DFT results

According to LAK, YPd2Al [P63/mmc] has a N(E) within ~0.2 eV of E_F of 0.547 states/eV per atom.